Computed values

Hf2N (P42/mnm) by r²SCAN → average volume per atom 15.3 Å^3/atom
YF3(101) on CdF2(111) by r²SCAN+rVV10 with HSE06 band edges → ΔE_v (YF3 relative to CdF2) -1.00 eV, ΔE_c (YF3 relative to CdF2) 4.09 eV
ScPdSb(110)/Xe(110) interface by r²SCAN+rVV10 → separation work 0.268 J/m2, minimum atom–atom distance between film and substrate 3.31 Å, interfacial dipole energy 1.09 eV
P63/mmc V2GaC(0001) on Pnma YF3(010) by r²SCAN+rVV10 with HSE06 band edges (remark: this method failed a lab check: a barrier's change between two metals on one substrate) → n-type SBH 3.23 eV, p-type SBH 7.08 eV
ThNi2(10-10)/SrTiO3(100) interface by r²SCAN+rVV10 → minimum atom–atom distance between film and substrate 2.65 Å, interfacial dipole energy -0.833 eV
a-P0.8La0.2O2.3 on a 4H-SiC substrate by dielectric-dependent PBE0 (remark: a learned potential made the glass) → computed energy gap of the insulator 9.03 eV
BaCdAsF (P4/nmm) by r²SCAN+rVV10, without spin-orbit coupling, at 300 K → electron density-of-states effective mass 0.37 mₑ, density of states effective mass of holes m_dh 2.44 mₑ
bilayer with MoS2 on top of Mo0.75W0.25Te2 by r²SCAN+rVV10 → interlayer adhesion energy 17.6 meV Å⁻², separation between the two sheets 3.63 Å, interface dipole potential step 0.101 eV
F-43m CdSe(111)A on R-3m B(10-11) by r²SCAN+rVV10 → minimum atom–atom distance between film and substrate 2.06 Å, interfacial dipole energy -0.730 eV
MnIr(101)/TaBO4(110) interface by r²SCAN+rVV10 → minimum atom–atom distance between film and substrate 1.92 Å, interfacial dipole energy -0.464 eV
Pnma Pd3B(001) on I222 Ag2BaSnSe4(100) by r²SCAN+rVV10 with HSE06 band edges (remark: this method failed a lab check: a barrier's change between two metals on one substrate) → n-type SBH 0.909 eV, p-type SBH -0.0361 eV
Li2Cu3 (P-1), (101) surface by r²SCAN → workfunction 2.90 eV
Au(110) contact on TlBiS2(10-14) by r²SCAN+rVV10 with HSE06 band edges (remark: this method failed a lab check: a barrier's change between two metals on one substrate) → p-type SBH 0.812 eV
Pt2Si(100) contact on KAlF4(102) by r²SCAN+rVV10 with HSE06 band edges (remark: this method failed a lab check: a barrier's change between two metals on one substrate) → n-type SBH 3.80 eV, p-type SBH 5.89 eV
AuSn4(010) contact on monoclinic HfO2(11-1) by r²SCAN+rVV10 with HSE06 band edges (remark: this method failed a lab check: a barrier's change between two metals on one substrate) → n-type SBH 1.58 eV, p-type SBH 4.09 eV
Ibam SiSe2(010) on Pa-3 ZnSe2(110) by r²SCAN+rVV10 with HSE06 band edges → ΔE_v (SiSe2 relative to ZnSe2) -1.06 eV, ΔE_c (SiSe2 relative to ZnSe2) -0.0585 eV